HSEsol predicts that ZrGeO4 (I-4m2, #119) has a theoretical lowest direct bandgap of 5.341 eV.

RPBE gives a 2D form of HfPtS4 (biaxial in-plane strain ε = +1%) an ionization potential (IP) of 6.24 eV.